Simulation summary

AlSi2C2N (space group P3m1, no. 156) by DFT-HSE06 => calculated least direct gap 4.03 eV, density 3.24 g/cm³, energy above competing phases 41 meV/atom
Pt2Ga2O7 (space group C2/m, no. 12) by DFT-HSE06 => calculated least direct gap 2.87 eV
Sc2Ga2Hf5O16 (space group C2/m, no. 12) by r2SCAN0 => calculated least direct gap 6.98 eV, density 7.32 g/cm³, energy above competing phases 37 meV/atom
lithium metatitanate (space group Immm, no. 71) by DFT-HSE06 => calculated least direct gap 4.05 eV, density 3.57 g/cm³, energy above competing phases 22 meV/atom [expt.: Li2TiO3 (β, C2/c): density 3.411 g/cm³ (ceramic, biphasic sample, nominal 90 mol% Li2TiO3 in Li4SiO4, XRD Rietveld refinement)]
Ti2Fe2Ir2ZnSi (space group P4mm) by DFT-r2SCAN => calculated least direct gap 0.24 eV
rubidium disilicate (space group P-43m, no. 215) by DFT-HSE06 => calculated least direct gap 6.20 eV, calculated band gap with spin-orbit coupling 6.16 eV
InAl3As4 (space group P-43m, no. 215) by DFT-HSE06 => calculated least direct gap 2.17 eV, calculated band gap with spin-orbit coupling 2.04 eV
Hg2CdSe2S (space group Cmc21, no. 36) by DFT-HSE06 => calculated least direct gap 0.62 eV
HfB2O5 (space group I41/amd, no. 141) by DFT-HSE06 => calculated least direct gap 6.70 eV
calcium dioxide (space group I41/acd, no. 142) by DFT-HSE06 => calculated least direct gap 5.17 eV
TlI2 (space group P21/c, no. 14) by DFT-HSE06 => calculated least direct gap 1.94 eV
PdAu2SiSe4 (space group Ibam) by r2SCAN+rVV10 => calculated least direct gap 0.84 eV
HBO (space group Pmmn, no. 59) by HSE06+D3 => calculated least direct gap 7.06 eV, density 1.48 g/cm³, energy above competing phases 87 meV/atom
rock-salt magnesia by DFT-HSE06 => calculated least direct gap 6.54 eV [expt.: band gap 7.8 eV (rock-salt, approximate)]
RuAs4 (space group C2/c, no. 15) by DFT-HSE06 => calculated least direct gap 1.27 eV
Ga3O3(BO3) (space group P63/m, no. 176) by DFT-HSE06 => calculated least direct gap 5.29 eV, calculated band gap with spin-orbit coupling 5.15 eV